Computed values

When Ge on Ta's site at the 1/2⟨111⟩ edge dislocation in Ta (Im-3m) (Burgers vector 1/2⟨111⟩, line along ⟨112⟩, glide plane (110), one defect per 8.0 Å of line) is calculated with RPBE on PBEsol geometries (remark: the same calculation in r2SCAN missed its lab check), the defect–dislocation binding energy, positive for attraction is 0.77 eV. We ran ωB97X-D3(BJ) on gaseous CoMe(CO)2⁻ (doublet, anion of: dicarbonyl(methyl)cobalt) and found that its lowest net spin N<sub>α</sub> − N<sub>β</sub> on one CO ligand (Hirshfeld partitioning) is -0.20 and its max. Hirshfeld spin population per carbonyl ligand is -0.17. When N on the O site (N<sub>O</sub>) in HfZrO<sub>4</sub> (Cmmm) (site 4g, first coordination shell of 1 Hf and 2 Zr, d<sub>avg</sub> = 2.10 Å) is calculated with DD-RSH-CAM (remark: this method missed its lab check on levels), the no-phonon line energy for electron trapping by the defect in charge state 0 is 3.69 eV, the lattice reorganization energy λ (e⁻ capture, initial q = 0) is 1.40 eV, the mean phonon energy E<sub>ph</sub> for capture of an electron by the 0 charge state is 55 meV, the lower-bound Huang-Rhys factor for capture of an electron by the defect with charge 0 is 25.5, the classical energy barrier to non-radiative electron capture by the defect in charge state 0 is 0.93 eV and the E<sub>em</sub> (radiative e⁻ capture, initial charge 0) is 2.29 eV. When the polar Pca2₁ phase of ZrO<sub>2</sub> with 6.25 cat.% Al and F on 3.12% of anion sites (fully relaxed Zr<sub>30</sub>Al<sub>2</sub>O<sub>62</sub>F<sub>2</sub> supercell, one special quasi-random structure) is calculated with r2SCAN (remark: not checked against measurements), the Hill-averaged bulk modulus is 188 GPa and the shear modulus (Voigt–Reuss–Hill average) is 92 GPa. We ran RPBE on a 4-atom Rh cluster on bare WC(0001), ending in W (unreacted with the surface) (remark: the same calculation in r2SCAN+rVV10 missed its lab check; a larger cell may hold a lower, longer shape) and found that its energy of the heaped or upright form less the flat-lying form is 2.84 eV. When H<sub>2</sub>O on Mo(321) is calculated with rev-vdW-DF2 (remark: this method missed its lab check on binding energies), the ΔG of adsorption at 200 °C and a pressure of 10 Pa, harmonic adsorbate model is 0.23 eV, the ΔG of adsorption at 300 °C and a pressure of 10 Pa, harmonic adsorbate model is 0.45 eV and the ΔG of adsorption at 400 °C and a pressure of 10 Pa, harmonic adsorbate model is 0.66 eV. We ran HISS on V_O + NH near the interface of a-SiO<sub>2</sub> on a-InGaZnO<sub>4</sub> (model no. 2) (a-InGaZnO<sub>4</sub> side of interface 1, d = 3.2 Å) (remark: one site in one model; a nearby site is lower; a lower state of another sort isn't counted; a lower structure may be missing; the passivant doesn't stay bonded at the defect; includes a wider rearrangement of the stack; not checked against measurements) and found that its binding energy (positive if bound) relative to a free NH radical, charge +2 before and after is 2.84 eV and its binding energy relative to an isolated NH radical (positive if bound) with the Fermi level at the valence band maximum of amorphous InGaZnO<sub>4</sub> is 2.84 eV. We ran B2GP-PLYP-D3(BJ)//ωB97X-D3(BJ) on dissociative ionization of gaseous SnH(SiH<sub>3</sub>) to SnH⁺ + SiH<sub>3</sub> + 2e⁻ by electron impact (remark: not checked against measurements) and found that its thermochemical threshold at 0 K is 9.46 eV.